DFT results

formula & space group & system & method & remark & total spin moment per cell [μ_B] & largest local magnetic moment (spin contribution) [μ_B] \\
\hline
MgZn₇S₇Se & P3m1, no. 156 & point defect V_{Zn}[0] (site 2 of 7), cell size N_atoms = 48 & PBEsol+D3(BJ) & doubtful: the moment doesn't fit the electron count, so bands are partly filled on this k-mesh & 0.701 & 0.157 \\
LiLa₂FeO₆ & R3̄, no. 148 & point defect Zn_{Fe}, 1/4 substitution & HSE06 & not the ground state & 12 & 2.711 \\
BaAl₂O₄ & P6₃22, no. 182 & point defect As_{O} (5-fold site), doped with 3.12% arsenic & PBEsol & - & 1 & 0.427 \\
Ra₂ScCuO₄ & P4/mmm, no. 123 & point defect Ti_{Sc}, 1/4 substitution & r2SCAN+rVV10 & - & 1 & 0.106 \\
KCaCl₃ & Cmcm, no. 63 & point defect Na_{Ca}, 1/6 substitution & PBEsol & doubtful: the moment doesn't fit the electron count, so bands are partly filled on this k-mesh & 0.803 & 0.124 \\
KCr₃O₈ & P1̄, no. 2 & point defect Oᵢ[0], cell size N_atoms = 36 & r2SCAN+rVV10 & - & 9 & 2.360 \\
CsRbBrI & P4/mmm, no. 123 & point defect S_{Br}, 1/8 substitution & LAK & - & 1 & 0.527 \\
perovskite LaYO₃ & - & point defect H_{O} (4-fold site), 1/24 substitution & PBEsol & - & 1 & 0.081 \\
orthorhombic LaScO₃ & Pnma, no. 62 & point defect P_{O} (4-fold site), 1/24 substitution & PBEsol & - & 1 & 0.404 \\
LiSrBO₃ & P2₁/c, no. 14 & point defect La_{Sr}, 1/4 substitution & AM05 & - & 0.999 & 0.281 \\
HgZn2S2Se & R3m & As substituting for S (next to 4 Zn), 1 in 8 & TASK & doubtful: the moment doesn't fit the electron count, so bands are partly filled on this k-mesh & 0.555 & 0.056 \\
CdFe₂O₄ & I4₁/amd, no. 141 & point defect Oᵢ[0], cell size N_atoms = 28 & WC & - & 0.035 & 3.744 \\
H6Cu3ZnO6Cl2 & P-3m1 & neutral Zn-on-Cu antisite, 36-atom cell & r2SCAN & - & 5 & 0.705 \\
Na₃InP₂O₈ & C2/m, no. 12 & point defect N_{O} (site 3 of 3), 1/24 substitution & PBEsol & - & 1 & 0.489 \\
monoclinic Y2O3 & C2/m & Sr substituting for Y (site 2 of 3), 1 in 12 & r2SCAN & - & 1 & 0.451 \\
zinc-blende GaSb & F4̄3m, no. 216 & point defect Zr_{Ga}, 1/16 substitution & LDA & doubtful: the moment doesn't fit the electron count, so bands are partly filled on this k-mesh & 0.774 & 0.325 \\
Mg₂InSbN₄ & Pmn2₁, no. 31 & point defect Ge_{Sb}, 1/4 substitution & r2SCAN+D3(BJ) & - & 0.967 & 0.286 \\
Sc2FePt & Fm-3m & Ni substituting for Fe, 1 in 8 & r2SCAN & doubtful & 4.606 & 1.666 \\
Li₃SbS₃ & R3̄, no. 148 & point defect Si_{Sb}, 1/4 substitution & r2SCAN+D3(BJ) & - & 1 & 0.266 \\
In2GaAl3N6 & Pm & Si substituting for N (site 2 of 6), 8.33% Si & r2SCAN & doubtful & 0.500 & 0.139 \\
SiO₂ & P2₁2₁2₁, no. 19 & point defect Li_{Si} (site 1 of 2), 1/8 substitution & r2SCAN+D3(BJ) & - & 3 & 0.684 \\
3R-InSe & - & point defect Ni_{In} (site 2 of 2), 1/14 substitution & rVV10 & doubtful: the moment doesn't fit the electron count, so bands are partly filled on this k-mesh & 1.25 & 0.782 \\
RbTlC2O6 & R-3 & neutral Tl interstitial, 30-atom cell & N12 & - & 0.991 & 0.304 \\
Ga₈P₅As₃ & P3m1, no. 156 & point defect Ge_{Ga} (site 2 of 8), 1/24 substitution & LDA & doubtful & 0.009 & 0.001 \\